When IrRu₄ in No. 8 is calculated with PBEsol, the density of states within about 0.2 eV of the Fermi level is 0.774 states/eV per atom.